Calculated properties

When trigonal Mn$_2$FeHf$_3$Sb$_6$ (manganese iron hafnium antimonide) [P$\bar{3}$1m] is calculated with PBEsol, the formation energy referenced to the P$\bar{3}$m1 phases of MnHfSb$_2$ and FeHfSb$_2$ is 25.21 meV/atom, the Poisson's ratio ν$_H$ in the Hill approximation is 0.276, the longitudinal wave speed c$_L$ in a polycrystal is 3.892 km s⁻¹, the transverse wave speed c$_T$ in a polycrystalline solid is 2.165 km s⁻¹ and the θ$_D$^el is 260.7 K.